{"compound": "reaction Ru(CH2CHCHCH2)(PhEt)* → Ru(cyclo[C(CHCH3)CHCHCHCHCH])(CH2CHCHCH2)* + H* on Ru(0001) precovered with 7.5 O per nm²", "system": "1.59 nm² cell, PhEt: ethylbenzene", "method": "harmonic transition-state theory on rev-vdW-DF2", "remark": "this method missed its lab check on clean surfaces' barriers; may be too fast, as any rise to the separated fragments isn't counted", "common logarithm of the reaction probability per surface collision from the gas phase at 300 °C, layer blocking not included": 0.0}
{"compound": "surface step Al(acac)(CH3)2* → Al(acac)(CH3)* + CH3* over Pt(111)", "system": "acac: acetylacetonate", "method": "RPBE//rev-vdW-DF2", "remark": "a bond is so stretched that an adsorbate may be little more than its pieces; the reactant is unbound in this method, so this means little", "activation energy (Ea) relative to the adsorbed reactant state [eV]": 0.16}
{"compound": "quartz-type germanium dioxide", "system": "(N_O + N_O) complex, charge +1, spin 1/2, about C1 symmetry, nucleus: O with 2 Ge at 1.73 to 1.75 Å, 2.72 Å from the atom with the most spin", "method": "HSE06", "¹⁷O A_iso [MHz]": -19.9, "axial component of the ¹⁷O hyperfine tensor, (A∥ − A_iso)/2 [MHz]": -1.99, "oxygen-17 quadrupole coupling constant (QCC) [MHz]": -7.61, "quadrupole asymmetry parameter": 0.53, "spin-up minus spin-down electron count in the atom's Voronoi cell [electrons]": 0.013, "integrated s spin density inside the atomic PAW sphere [electrons]": 0.002}
{"compound": "Si(111), with one OH on each top Si atom", "system": "ordered monolayer of the silanetriol C8H20O3Si (O-H* + R-Si(OH)3 → O-Si(OH)2R* + H2O, R = octyl), coverage 3.91 molecules nm⁻², 2 per surface cell", "method": "rev-vdW-DF2", "remark": "this kind of calculation missed its lab check; such tilts were far too large; the silanes aren't cross-linked", "avg. tail tilt vs. surface normal [degrees]": 43}
{"compound": "reaction TiCpCl3* → Ti(cyclo[CCHCHCHCH])Cl3* + H* on Al-terminated Al3Ti(110) precovered with 5.0 C2H5 per nm²", "system": "1.4 nm² surface supercell", "method": "r²SCAN+rVV10//rev-vdW-DF2", "remark": "the same calculation in rev-vdW-DF2 missed its lab check on clean surfaces' barriers; the layer rearranges into a higher form than its reference, and a lower one may exist; it binds differently on the clean surface", "change in transition-state energy from the clean surface, with both energies relative to the gas [eV]": 1.88}
{"compound": "bottom Pt(111) / wurtzite Al0.67Sc0.33N (0001) / top Au(111) capacitor at short circuit", "system": "8 cation planes thick, ordered alloy with zigzag chains of the rarer cation, fcc Pt and fcc Au strained to fit the film, abrupt single-domain model", "method": "LDA on r²SCAN+rVV10 geometries", "remark": "not checked against measurements; such voltages were far off in lab checks, mostly with the wrong sign", "built-in voltage (ΦBn,top − ΦBn,bottom)/q at D = 0 [V]": -0.06}
{"compound": "the reaction H2* → 2 H* on Ir(211) precovered with 9.1 H per nm²", "system": "1.09 nm² cell", "method": "r²SCAN+rVV10//rev-vdW-DF2", "remark": "the same calculation in rev-vdW-DF2 missed its lab check on clean surfaces' barriers; a stray imaginary mode, so a lower structure may lie near; the saddle is mainly another motion than the bond's breaking", "activation energy (Ea) relative to the adsorbed reactant state [eV]": 0.04, "reverse barrier referenced to the products adsorbed separately [eV]": 1.14, "apparent activation barrier, referenced to the gas-phase reactant [eV]": -0.03}
{"compound": "gaseous Al(CH2Ph)Cl2", "system": "name: (benzyl)dichloroaluminium", "method": "binary-encounter-Bethe (BEB) theory on G0W0 levels//ωB97X-D3(BJ)", "remark": "not checked against measurements", "electron-impact total ionization cross section (TICS) at 10 eV [Å²]": 0.317, "electron-impact total ionization cross section (TICS) at 12 eV [Å²]": 1.10, "electron-impact total ionization cross section (TICS) at 15 eV [Å²]": 4.15, "electron-impact total ionization cross section (TICS) at 20 eV [Å²]": 10.2, "electron-impact total ionization cross section (TICS) at 30 eV [Å²]": 18.6, "electron-impact total ionization cross section (TICS) at 50 eV [Å²]": 25.1}
{"compound": "(0001)-oriented β-Si3N4 with 6.0 NH2 and 6.0 NH surface species per nm²", "system": "band of the C-O stretch of CO bonded to Ru (the higher in wavenumber of 2 such; one mode per cell) at the reacting site after the step Ru(dmbd)(CO)3 → Ru(dmbd)(CO)2* + CO (dmbd = 2,3-dimethylbutadiene), 1.5 nm² supercell", "method": "rev-vdW-DF2", "remark": "the product may have lower forms", "average bond length for the stretching mode [Å]": 1.169}
{"compound": "amorphous In-Ga-Zn oxide (In:Ga:Zn = 3:2:1)", "system": "O atom (bonded to 2 In and 2 Ga; 3.45 Å from the defect) at interstitial H (charge +1; as a hydroxyl; nearest metals In at 2.6 Å, In at 2.6 Å, Ga at 2.6 Å, Ga at 2.7 Å and In at 3.0 Å)", "method": "r²SCAN", "remark": "such values missed their lab check; a learned potential made the glass", "¹⁷O C_Q [MHz]": 1.40, "η (EFG)": 0.86}
{"compound": "α-gallium nitride", "system": "Pb_Ga, charge 0, spin 1/2, about C3v symmetry, nucleus: Ga with 4 N at 1.92 to 1.95 Å, 1.92 Å from the atom with the most spin, mean of 3 alike", "method": "HSE06", "remark": "the isotropic part lacks core polarization", "gallium-69 contact hyperfine constant [MHz]": -21.2, "axial hyperfine coupling constant b of ⁶⁹Ga (with A∥ = a + 2b) [MHz]": 0.74}
{"compound": "In-Ga-Zn oxide (amorphous, 2:1:1 metal atomic ratio)", "system": "17 O atoms (those within 4 Å of the defect) at an O vacancy with one H 2.6 Å away (charge -1; as H on metal; the missing O was bonded to 3 In; the metals nearest to the vacant site are In at 1.7 Å, In at 1.8 Å, In at 2.3 Å, In at 3.1 Å and Ga at 3.4 Å)", "method": "r²SCAN", "remark": "not checked against measurements; a learned potential made the glass; it may ionize in a larger cell; metals trap two of the electrons, and in HSE06 such forms are almost never as stable as charge +1; without the cell's charged background, about 0.2 eV higher per unit of positive charge", "average initial-state O 1s core-level binding energy shift relative to the same atoms in the defect-free structure [eV]": -0.11}
{"compound": "wurtzite AlN", "space_group": "P63mc", "system": "Ag on Al's site, charge 0, spin 1, about C1 symmetry, nucleus: Al with 4 N at 1.88 to 1.90 Å, 4.6 Å from the atom with the most spin", "method": "HSE06", "e²qQ/h of ²⁷Al [MHz]": 3.43, "quadrupole asymmetry parameter": 0.03, "spin-up minus spin-down electron count in the atom's Voronoi cell [electrons]": 0.000, "integrated s spin density inside the atomic PAW sphere [electrons]": -0.002, "p-projected spin magnetization within the atom's PAW sphere [electrons]": -0.003, "Nd↑ − Nd↓ in the atom's PAW sphere [electrons]": 0.002}
{"compound": "niobium disilicide (NbSi2)", "space_group": "P6222", "system": "O hopping between interstitial positions, fastest diffusion direction, in the (001) plane, p(H2O) = p(H2) = 1 bar, assuming a dilute solution and no compound formation", "method": "r²SCAN+rVV10 + harmonic transition-state theory on rescaled r²SCAN geometries and vibrations", "remark": "not checked against measurements; reaching this path from the most stable site may cost more", "base-10 logarithm of the permeability in atoms per meter per second at 100 °C": -12.2, "base-10 logarithm of the permeability in atoms per meter per second at 400 °C": 2.0, "base-10 logarithm of the permeability in atoms per meter per second at 800 °C": 8.8}
{"compound": "polar-oriented Al0.25Ga0.75N with Si3N4 overlayers", "system": "N atom (bonded to 2 Si at 1.60 to 1.64 Å with an angle of 131°; 1.8 Å from the defect's centre; 3.7 Å into the amorphous Si3N4 from the interface at the N face (000-1) of Al0.25Ga0.75N) at an N vacancy (charge -1; 2.3 Å into the amorphous Si3N4 from the interface at the N face (000-1) of Al0.25Ga0.75N) in a stack", "method": "HSE06 ΔSCF", "remark": "atoms' shifts narrowly missed their lab check; one small model of the interface; includes a wider rearrangement of the stack; a bond of the stack has broken; a lower structure may be missing; includes this model's interface dipole", "N 1s core-level shift relative to the mean binding energy inside defect-free Al0.25Ga0.75N [eV]": -1.79}
{"compound": "In-Ga-Zn oxide (amorphous, 2:1:2 metal atomic ratio)", "system": "Zn atom (with a share of the trapped electrons; neighbours O at 1.95, 2.01 and 2.07 Å; nearest metal Ga at 2.41 Å; 1.89 Å from the defect) at an O vacancy holding one H (charge -1; as H on metal; the missing O was bonded to 1 In, 1 Ga and 1 Zn; nearest metals Ga at 1.8 Å, Zn at 1.9 Å, Zn at 2.5 Å, In at 2.7 Å and Ga at 3.6 Å)", "method": "r²SCAN ΔSCF", "remark": "not checked against measurements; a learned potential made the glass; it may ionize in a larger cell; metals trap two of the electrons, and in HSE06 such forms are almost never as stable as charge +1; without the cell's charged background, about 0.2 eV higher per unit of positive charge", "ΔBE(Zn 2p) relative to the Zn mean in the defect-free film [eV]": -0.39}
{"compound": "Si on Ga's site with added H near the interface of pseudomorphic Al0.25Ga0.75N on GaN(0001)", "system": "4.2 Å into the Al0.25Ga0.75N from interface 1, the Ga face, (0001), of GaN against Al0.25Ga0.75N", "method": "TASK", "remark": "one site in one model; one charge is only metastable; the passivant doesn't stay bonded at the defect; its depth differs with its charge; the same calculation in HSE06 missed its lab check", "+2/+1 trap level above the GaN valence band edge [eV]": 3.28}
{"compound": "F occupying the oxygen site in amorphous 3:1:2 In-Ga-Zn oxide", "system": "4-fold O site, pre-defect In–O distances 2.08/2.16/2.20/2.28 Å", "method": "HSE06 (relaxed in HSE06)", "remark": "a learned potential made the glass; not checked against measurements; one site in one model", "Fermi level, counted upwards from the conduction band minimum, at which the ion takes two electrons and parts into a neutral O vacancy and a distant ion (charge +1) [eV]": 0.43}
{"compound": "interstitial H in amorphous In-Zn oxide (In:Zn = 2:1)", "system": "mean over sites", "method": "DD-PBE0 + transition-state theory with r²SCAN prefactors", "remark": "a learned potential made the glass; not checked against measurements; leaves out hops that are too fast for the theory, which lowers the mean", "log10(k/s⁻¹) for the lowest-barrier proton transfer between O atoms at 400 °C, q = +1": 8.0}
{"compound": "Q³ α-cristobalite SiO2(101) surface (4.9 SiOH nm⁻²)", "system": "gain peak (mostly the C-C stretch of CH3 bonded to C) in the infrared difference spectrum (after less before, reacting groups only, field normal to the surface, 20 cm-1 line width) of the step O-H* + Ru(EtCp)(dmpd) → O-Ru(dmpd)* + EtCpH (dmpd = 2,4-dimethylpentadienyl), 1.6 nm² supercell", "method": "r²SCAN+rVV10", "remark": "such values missed their lab check in r2SCAN+rVV10; the product may have lower forms", "band position (harmonic approximation) [cm⁻¹]": 1301}
{"compound": "cubic ZnS (F-43m) containing 8.0×10²⁰ cm⁻³ substitutional Ga on Zn sites (3.12% site fraction)", "system": "neutral dopants arranged periodically, fixed undoped r2SCAN cell, without spin-orbit interaction", "method": "r²SCAN", "remark": "not checked against measurements; a negative gap means that bands overlap; its carriers are neither clearly free nor bound", "calculated E_LUMO − E_HOMO of the doped cell over the sampled k-points [eV]": -0.061}
{"compound": "clean m-ZrO2(-111)", "system": "surface Zr atom (bonded to 6 O, and to P of the adsorbate; 1.1 Å below the adsorbate-free surface's top heavy atom) beside intact adsorbed PH3, adsorption density 0.75 nm⁻²", "method": "HSE06 ΔSCF on r²SCAN+rVV10 geometries", "remark": "its lab check passed, but had no case like this; less sure for a transition metal in a compound", "Zr 3d5/2 binding energy shift relative to the substrate peak [eV]": 0.13}
{"compound": "initially bare amorphous HfO2, then modified (added HBr: 5.0 per nm²)", "system": "recoil ejection of H2O from the surface, kick along the outward normal to the group H2O as a whole, which has 1 O-Hf bond to the surface and whose O lies 3.60 Å below the highest atom, 1.19 nm² cell at 0 K, one trajectory after a recoil of 4.162 eV", "method": "r²SCAN molecular dynamics", "remark": "may be off, as the trajectory didn't conserve energy well; a learned potential made the glass", "largest slab-atom displacement at the moment the ejected H2O comes clear [Å]": 1.34}
{"compound": "an extra Ni atom in amorphous LaAlO3", "system": "charge -1, Fermi level at mid-gap, mean over cells' lowest sites", "method": "r²SCAN", "remark": "not checked against measurements; a learned potential made the glass; charge or spin leaves the guest in some cells", "E_sol vs. bulk Ni [eV]": 3.48, "E_sol (ref. free Ni atom) [eV]": -1.11}
{"compound": "diamond (Fd-3m) with B on 0.781% of the C sites (1.4×10²¹ cm⁻³)", "system": "periodic array of neutral dopants, at the undoped r2SCAN lattice, no spin-orbit coupling", "method": "HSE06 on r²SCAN geometries", "remark": "this method missed its lab check", "calculated band gap change of the undoped host at the same hole concentration in a jellium background [eV]": -0.040, "optical effective mass for the same hole doping modelled by a uniform neutralising background instead of dopants [m0]": 0.488, "unscreened plasma energy of the pristine host with as many holes and a uniform compensating background charge [eV]": 1.98}
{"compound": "interstitial O near the interface of SiO2 on the polar faces of Al0.25Ga0.75N", "system": "5.1 Å into the Al0.25Ga0.75N from interface 2, the N face, (000-1), of Al0.25Ga0.75N against SiO2, bonded to 2 Al + 2 Ga at charge +2, bonded to 3 Al at charge -2", "method": "TASK", "remark": "one site in one model; shallow levels aren't counted; includes a wider rearrangement of the stack; the defect moves or rebonds away from this site", "preferred charge state in the p-type limit (Fermi level at the Al0.25Ga0.75N VBM) [e]": 2, "most stable defect charge when the Fermi energy is at the bottom of the Al0.25Ga0.75N conduction band [e]": -2}
{"compound": "interstitial H defect in the near-interface region of an amorphous HfO2/monolayer WS2 stack", "system": "0.4 Å into the monolayer WS2 from interface 1, bonded to 1 O at charge +1, bonded to 1 Hf at charge -1, Fermi level at the VBM of monolayer WS2, against H2 molecules", "method": "r²SCAN+rVV10", "remark": "one site in one model; not checked against measurements", "E_f (q = +1) [eV]": -1.70, "E_f (q = 0) [eV]": 1.83}
{"compound": "amorphous Ga-Zn-O with Ga:Zn = 1:2", "system": "O atom (bonded to 1 Ga and 3 Zn; 2.76 Å from the defect) at interstitial H (charge +1; as a hydroxyl; nearest metals Ga at 2.4 Å, Zn at 2.5 Å, Zn at 2.6 Å, Zn at 2.8 Å and Ga at 2.9 Å)", "method": "LAK on r²SCAN geometries", "remark": "such values missed their lab check; a learned potential made the glass; includes a lasting rearrangement of the glass", "¹⁷O C_Q [MHz]": -3.08}
{"compound": "Ga_Si defect near the interface of SiO2 with the polar faces of GaN", "system": "GaN(0001)/a-SiO2, Ga face, interface 1, 2.0 Å into a-SiO2, site coordinated by 4 O", "method": "HISS", "remark": "one site in one model; involves a charge at which the stack's own anions bond to each other; the same calculation in HSE06 missed its lab check", "effective U for charge state 0 [eV]": 0.61}
{"compound": "tantalum nitride (TaN)", "space_group": "P-6m2", "system": "I at a vacancy trap on the N sublattice, I adjacent to 6 Ta and 8 N", "method": "r²SCAN", "remark": "not checked against measurements; the small cell strains the interstitial, raising its energy; the small cell strains the trapped impurity, raising its energy", "vacancy trapping energy of interstitial iodine neglecting zero-point energy (positive when trapping is favorable) [eV]": 8.40, "ZPE-corrected binding energy of interstitial iodine to the vacancy (positive for attraction) [eV]": 8.40}
{"compound": "zinc-blende GaP", "space_group": "F-43m", "system": "Ir on Ga's site, net spin 3 μB at charge -1 and 2 μB at charge -2", "method": "r²SCAN + one-dimensional multiphonon theory with HSE06 coupling", "remark": "the spin is unsure; from an extrapolated curve; such values missed their lab check badly, and real capture can be far faster", "direct nonradiative multiphonon electron capture cross section at room temperature, initial charge state -1 [cm²]": 1.1e-16}
{"compound": "third intermediate along the aqueous H3PO4 etching pathway of SiO2, modeled as Si-O bond cleavage in the SiF3-OSi(OH)3 cluster", "system": "4 further explicit waters, etchant at 1 mol/L, associative path; at this point: adduct", "method": "B3LYP-D4/C-PCM", "distance between the central Si and the leaving O [Å]": 1.894}